Computed values

Compound	Case	Theory	Remark	Result
free pair of neutral magnesium and manganese atoms	lowest potential curve found, separated-atom asymptote set to zero	scalar-relativistic ωB97M-V	not checked against measurements	interaction energy (0.45 Å apart) 843.5 eV; interaction energy (0.5 Å apart) 617.9 eV; interaction energy (0.6 Å apart) 358.8 eV; interaction energy (0.7 Å apart) 226.5 eV; interaction energy (0.8 Å apart) 148.3 eV; interaction energy (0.9 Å apart) 96.50 eV
free pair of neutral hydrogen and hafnium atoms	lowest potential curve found, separated-atom asymptote set to zero	scalar-relativistic r²SCAN	not checked against measurements; lacks spin-orbit coupling, which matters here	interaction energy (0.45 Å apart) 171.4 eV; interaction energy (0.5 Å apart) 126.4 eV; interaction energy (0.6 Å apart) 71.26 eV; interaction energy (0.7 Å apart) 41.68 eV; interaction energy (0.8 Å apart) 24.99 eV; interaction energy (0.9 Å apart) 15.01 eV
free pair of neutral arsenic and tin atoms	lowest potential curve found, separated-atom asymptote set to zero	scalar-relativistic r²SCAN	not checked against measurements	interaction energy (2.2 Å apart) -2.328 eV
free pair of neutral argon and mercury atoms	lowest potential curve found, separated-atom asymptote set to zero	scalar-relativistic LDA	not checked against measurements	interaction energy (0.7 Å apart) 670.6 eV; interaction energy (0.8 Å apart) 402.9 eV; interaction energy (0.9 Å apart) 249.4 eV; interaction energy (1 Å apart) 159.7 eV; interaction energy (1.1 Å apart) 105.2 eV; interaction energy (1.2 Å apart) 70.51 eV
free pair of neutral carbon and mercury atoms	lowest potential curve found, separated-atom asymptote set to zero	scalar-relativistic ωB97M-V	not checked against measurements	interaction energy (0.2 Å apart) 7571.6 eV; interaction energy (0.25 Å apart) 4687.7 eV; interaction energy (0.3 Å apart) 3074.3 eV; interaction energy (0.35 Å apart) 2077.8 eV; interaction energy (0.4 Å apart) 1450.4 eV; interaction energy (0.45 Å apart) 1045.4 eV
free pair of neutral tungsten and mercury atoms	lowest potential curve found, separated-atom asymptote set to zero	scalar-relativistic CCSD(T)	not checked against measurements; lacks spin-orbit coupling, which matters here	interaction energy (1.2 Å apart) 133.4 eV; interaction energy (1.3 Å apart) 87.50 eV; interaction energy (1.4 Å apart) 58.35 eV; interaction energy (1.5 Å apart) 39.14 eV; interaction energy (1.6 Å apart) 26.25 eV; interaction energy (2 Å apart) 5.057 eV
free pair of neutral sulfur and rhodium atoms	lowest potential curve found, separated-atom asymptote set to zero	scalar-relativistic ωB97M-V	not checked against measurements	interaction energy (0.25 Å apart) 7774.5 eV; interaction energy (0.3 Å apart) 5142.6 eV; interaction energy (0.35 Å apart) 3579.4 eV; interaction energy (0.4 Å apart) 2506.9 eV; interaction energy (0.45 Å apart) 1790.1 eV; interaction energy (0.5 Å apart) 1312.9 eV
free pair of neutral cesium and tantalum atoms	lowest potential curve found, separated-atom asymptote set to zero	scalar-relativistic Hartree-Fock	not checked against measurements	interaction energy (0.9 Å apart) 503.5 eV; interaction energy (1 Å apart) 327.5 eV; interaction energy (1.1 Å apart) 217.3 eV